DFT results

crystal  space group  functional  remark  result  measured
Rb3V3O8  P-3m1, trigonal  r2SCAN+U  -  conduction-band effective mass 48.00 m_0  -
ScHfCo2  P4/mmm, tetragonal  r²SCAN  -  reflectivity at 450 nm 49 %; reflectivity at 550 nm 45 %; reflectivity at 633 nm 42 %; reflectivity at 650 nm 42 %  -
Ca5MgAg6  Immm, orthorhombic  r²SCAN  -  interband ε_2 at 0.5 eV 72; interband ε_2 at 0.75 eV 36; interband ε_2 at 1 eV 20; interband ε_2 at 1.25 eV 14; interband ε_2 at 1.5 eV 13; interband ε_2 at 2 eV 6.2  -
ScCuSi2  Cmcm, orthorhombic  r²SCAN  -  ω_p 3.47 eV; Fermi velocity v_F (rms) 5.68 ×10⁵ m/s; ρ_0λ product 24.5 ×10⁻¹⁶ Ω m²; lowest free-carrier plasma energy 3.15 eV; ħω_p (max) 3.70 eV; resistivity–mean free path product along the best axis 22.8 ×10⁻¹⁶ Ω m²  -
CuCoHfS4  Imma  r²SCAN  -  binding energy per atom relative to free atoms (SOC included) 4.73 eV per atom  -
C22H16Cd2N6O8  P-1, triclinic  r2SCAN+rVV10  -  band gap pressure coefficient -107 meV/GPa; computed derivative of the band gap with respect to ln V 1.78 eV; bulk modulus under hydrostatic loading 16.6 GPa  -
AuIn2  P21/m, monoclinic  r²SCAN  elastically unstable  mass density 10.5 g/cm3  AuIn2 (Fm-3m): density = 10.3 g/cm³
BaIr4Ge6  I-42m, tetragonal  r²SCAN  -  interband ε_2 at 3 eV 18; interband ε_2 at 5 eV 10  -
VCr3Ga2C2  P3m1, trigonal  r²SCAN  -  DOS at E_F 0.58 per eV per atom  -
Sr2Cu3Si5  Ibam, orthorhombic  r²SCAN  -  interband ε_2 at 3 eV 16; interband ε_2 at 5 eV 8.0  -
NiPt6Cu  P4/mmm  r²SCAN  -  DOS at E_F 0.86 per eV per atom  -
C16H17CuNO4S  P-1, triclinic  r2SCAN+rVV10  -  Cu NQCC (absolute value) 89.3 MHz; maximum copper nuclear quadrupole resonance (NQR) frequency 44.6 MHz; EFG tensor eigenvalue V_zz for S -23.6 ×10²¹ V/m²; asymmetry parameter η of the S EFG tensor 0.77; S NQCC (absolute value) 39.6 MHz; maximum sulfur nuclear quadrupole resonance (NQR) frequency 21.6 MHz  -
ZrTaMn2Ir2Al2  P-4m2  r²SCAN  -  largest spin magnetic moment in an atom-centered sphere 3.55 μB; splitting between spin-up and spin-down bands averaged over the top 1 eV of filled states 0.090 eV; mean spin splitting ⟨ΔE_s⟩ of the empty bands (lowest 1 eV) 0.094 eV; max. current spin polarization P_max 6 %; altermagnetic stabilisation energy, min E_other − min E_AM 1.2 meV per magnetic atom  -
Na2MoO4  Fd-3m  r²SCAN  -  elastic modulus c11 113 GPa; elastic modulus c12 33.5 GPa; elastic modulus c44 29.9 GPa  -
C6H6N2O2  P21/c, monoclinic  r2SCAN+rVV10  -  effective mass of holes at 23° to the bc-plane normal 1.4 m_0; hole mass 2° off [10−1] 3.5 m_0; hole mass along the b-axis 6.7 m_0  -
HfBi4  P4/mcc  r2SCAN+rVV10  -  resistivity–mean free path product along the worst axis 21.6 ×10⁻¹⁶ Ω m²  -
Pr3InO  Pm-3m, cubic  r²SCAN  -  real part of the dielectric constant at a wavelength of 633 nm -0.10; imaginary part of the dielectric function at 633 nm 27  -
Rb5NbS4Cl2  Amm2  r2SCAN + SOC  -  SOC-induced valence-band spin splitting 2 meV; spin-splitting energy ΔE (CB) 0.00 meV  -
Mg2NbPt3Bi3  Cc, monoclinic  r²SCAN  -  Nb 4d partial density of states at the Fermi level per eV per Nb atom 0.26; Pt 5d partial density of states at the Fermi level per eV per Pt atom 0.027; Bi 6s partial density of states at the Fermi level per eV per Bi atom 0.011; Bi 6p partial density of states at the Fermi level per eV per Bi atom 0.028  -
Cu2ZnSi  R3m, rhombohedral  r²SCAN  -  mean Bader basin volume V_Bader of Cu 12.1 Å³; mean Bader basin volume V_Bader of Zn 12.8 Å³; mean Bader basin volume V_Bader of Si 12.8 Å³  -
Cs3Ce3ThTe8  R-3m  r2SCAN+rVV10  -  depth of the opposite-spin VBM below the overall VBM 0.85 eV; energy of the other spin channel's band edge above the conduction band minimum 0.10 eV  -
BaHAsO4·H2O  Pbca, orthorhombic  r²SCAN  -  energy offset between the first and second valence bands 0.00 eV  -
K2LiIrF6  Fm-3m, cubic  r²SCAN  -  ΔE_f -2.57 eV per atom  -
ScMg16Al12  I-43m, cubic  r²SCAN  -  real part of the dielectric constant at a wavelength of 633 nm -35; imaginary part of the dielectric function at 633 nm 29  -